DFT results

Q: What does AMSET without the carriers' screening of phonons (r2SCAN's bands fitted to HSE06's, without spin-orbit coupling) give for FeSi-type OsSi in P213 (temperature: 600, bands: hse06, carriers: holes, doping: 19)?
A: The μh (AMSET, 600 K) is 38 cm² V⁻¹ s⁻¹, the AMSET-calculated p-type mobility at 600 K along the axis with the second-highest mobility is 38 cm² V⁻¹ s⁻¹, the ratio of POP to total scattering rate for holes in the pristine crystal at T = 600 K is 90 %, the intrinsic hole–polar-phonon scattering rate at 600 K is 41.3 per ps, the hole drift mobility μ computed using AMSET at a carrier density of 10¹⁹ cm⁻³ and 600 K is 34 cm² V⁻¹ s⁻¹ and the hole conductivity σp from AMSET (10¹⁹ holes/cm³, 600 K) is 54 S/cm.

Task: estimate the AMSET without the carriers' screening of phonons (r2SCAN's bands fitted to HSE06's, with spin-orbit coupling) result for hexagonal ZnCsSb in P63/mmc (temperature: 600, bands: hse06, carriers: holes, doping: 19).
Answer: μh (AMSET, 600 K) 73 cm² V⁻¹ s⁻¹, AMSET-calculated p-type mobility at 600 K along the axis with the second-highest mobility 108 cm² V⁻¹ s⁻¹, ratio of POP to total scattering rate for holes in the pristine crystal at T = 600 K 94 %, intrinsic hole–polar-phonon scattering rate at 600 K 101.7 per ps, hole drift mobility μ computed using AMSET at a carrier density of 10¹⁹ cm⁻³ and 600 K 58 cm² V⁻¹ s⁻¹ and hole conductivity σp from AMSET (10¹⁹ holes/cm³, 600 K) 92 S/cm